Calculated properties

formula	symmetry	system	method	remark	electron work function [eV]	experimental value
TiVCo$_{2}$Si$_{2}$ (010) surface	No. 11	5.4-Å-thick slab	PBE	-	4.7	-
YbSi (001) surface	No. 63	9.6-Å-thick slab	PBEsol	-	3.5	-
AuGe$_{2}$	-	(311) thin film, thickness ≈ 8 Å	PBE	-	4.3	-
MgP$_{2}$SnS$_{6}$	-	silicon substitutional on phosphorus in a sheet, substituted fraction x = 1/6	PBEsol	-	5.6	-
Cu$_{2}$Al$_{3}$ (10$\bar{1}$0) surface	No. 164	7.2-Å-thick slab	PBE+D3(BJ)	-	4.4	-
L10 PtMn (101) surface	-	8.9-Å-thick slab	LDA	not the ground state	5.0	-
Mo$_{2}$CSi (100) surface	No. 31	4.5-Å-thick slab	PBEsol	-	4.3	-
body-centered tetragonal indium metal (100) surface	-	7.7-Å-thick slab	PBEsol	-	4.0	In (tetragonal, In type, I4/mmm): work function = 4.08 eV
Ti$_{3}$NbCN$_{3}$ (010) surface	No. 8	4.5-Å-thick slab	PBEsol	-	3.6	-
CuSe (cupric selenide)	No. 216	(110) face, 3.8-Å-thick slab	PBEsol	-	5.7	-
Fe3Ni	Cmmm	(010) surface, 5.8 Å film	optB86b-vdW	-	5.0	-
NbCd$_{3}$ (111) surface	No. 221	4.9-Å-thick slab	PBEsol	-	4.2	-
CoCuAl (110) surface	No. 216	7.9-Å-thick slab	r²SCAN	doubtful: the cells may differ in a second way, such as a distortion that only some of them made, so their differences needn't come from the stated change	3.9	-
CdSnAs2	R-3m	(11-20) surface, 6.0 Å film	optB88-vdW	-	4.6	-
Ag (metallic silver)	No. 225	(001) face, 10.1-Å-thick slab	PBE	-	4.3	work function = 4.64 eV (fcc, single crystal, (001) face)
hcp metallic rhodium (11$\bar{2}$0) surface	-	5.5-Å-thick slab	PBEsol	-	4.8	Rh (Fm-3m): work function = 4.65 eV